DFT results

Formula & Symmetry & Case & Method & Remark & Result \\
\hline
CuAuSe4 & P21/m & - & r²SCAN with HSE06 band edges & - & p-type doping limit above the VBM -0.36 eV; n-type doping limit below the CBM -0.28 eV \\
Al$_{4}$Pt$_{3}$La$_{2}$Si$_{2}$ & Cmmm, no. 65 & (130) surface plane, terminated by La over Al & DFT (r2SCAN) & - & half the trace of the surface stress tensor (tensile positive) 0.5 N/m \\
baddeleyite (zirconium(IV) oxide) & - & La$_{\mathrm{Zr}}$–Mg$_{\mathrm{Zr}}$ center & hybrid DFT (HSE06) & the host may rearrange around La_Zr–Mg_Zr(+1); a lower state of La_Zr–Mg_Zr(+1) may be missing; the host may rearrange around La_Zr–Mg_Zr(0) & donor level (+/0) above E$_{v}$ 0.69 eV; donor ionization energy (+/0) 4.52 eV \\
ZnMgO$_{2}$ & I-42d, no. 122 & (110) surface plane, terminated by ZnMgO2 over ZnMgO2, from the bulk band edges & hybrid DFT (HSE06) & - & EA 3.06 eV \\
BaHf(BO3)2 & R-3c & self-trapped hole & DFT (r2SCAN) & - & stabilisation energy of the self-trapped state 0.73 eV; energy level above the valence band maximum 2.05 eV; energy cost of the lattice distortion 1.32 eV \\
12R-AlNaCs$_{2}$F$_{6}$ & - & (0001) surface plane, terminated by half a layer of Na over CsF$_{3}$, from the bulk band edges & DFT (r2SCAN) & - & EA -2.33 eV \\
LiH$_{2}$PO$_{3}$ (lithium dihydrogen phosphite) & Pna2$_{1}$, no. 33 & (210) surface plane, terminated by LiH$_{3}$O$_{2}$ over O, from the bulk band edges & DFT (r2SCAN) & - & VBM depth below vacuum 7.78 eV \\
tetradymite (Bi$_{2}$Te$_{2}$S) & - & N$_{\mathrm{Te}}$ center, in the growth that favours it most & r²SCAN+rVV10 with HSE06 band edges & - & formation energy (charge 0, Fermi level at VBM) 3.44 eV; formation energy (charge -1, Fermi level at VBM) 3.44 eV \\
TbFeO3 & Pnma & (100) surface, ending in 2 O over Tb, from the bulk band edges & hybrid DFT (HSE06) & 4f levels left out & EA 3.22 eV \\
BaAgTeF & P4/nmm & (101) surface, ending in Te over AgF, from the bulk band edges & r²SCAN+rVV10 & - & VBM depth below vacuum 4.82 eV \\
diamond cubic Si & Fd-3m & (100) surface, ending in Si over Si & DFT (r2SCAN) & - & bulk CBM minus lowest unoccupied surface-state energy 0.50 eV; half the trace of the surface stress tensor (tensile positive) 0.5 N/m \\
NiZnSrF$_{6}$ & P-31c, no. 163 & (10-11) surface plane, terminated by F (out of SrF$_{2}$) over Zn, F, F, F and Ni, from the bulk band edges & r²SCAN+U & - & VBM depth below vacuum 7.85 eV \\
Co$_{2}$Si$_{3}$ & P-4c2, no. 116 & (100) surface plane, terminated by Si over Si and 2 Co & DFT (r2SCAN) & - & WF 4.93 eV \\
Ta2Pt3Se8 & Pbam & interstitial H, in the growth that favours it most & r²SCAN with HSE06 band edges & - & formation energy (charge +1, Fermi level at VBM) 0.15 eV; formation energy (charge 0, Fermi level at VBM) 1.28 eV \\
Nb$_{1.75}$V$_{0.25}$O$_{5}$ & C2/c, no. 15 & randomly mixed alloy & hybrid DFT (HSE06) & - & calculated bandgap 3.60 eV \\
X2-erbium oxyorthosilicate & - & (20-1) surface plane, terminated by O over O & DFT (r2SCAN) & 4f levels left out & offset of occupied surface levels above the VB edge 0.16 eV; bulk CBM minus lowest unoccupied surface-state energy 0.52 eV; half the trace of the surface stress tensor (tensile positive) 1.8 N/m \\